Computed values

transition-state theory on optB88-vdW//r2SCAN+rVV10 (no better than guessing on published processes) gives the initial uptake of (cyclopentadienyl)tris(dimethylamido)hafnium after the inhibitor bis(dimethylamino)dimethylsilane (100 Pa; a layer with a one-molecule gap in each cell wherever it stays) on clean W(110) surface versus an a-SiO2 surface with 4.1 OH groups per nm² (precursor supplied at 10 Pa) (remark: r2SCAN+rVV10 missed its lab check on sticking probabilities; first steps on ideal surfaces, not a film's selectivity; one patch of a glass that a learned potential made; the slab has a lower form; this approach missed its lab check on selectivity; uptake on SiO2 may be too high; uptake on W(110) may be too high) an orders of magnitude by which uptake on W(110) is faster than on SiO2 at 150 °C of 0.0, an orders of magnitude by which uptake on W(110) is faster than on SiO2 at 250 °C of 0.0 and an orders of magnitude by which uptake on W(110) is faster than on SiO2 at 350 °C of -0.2.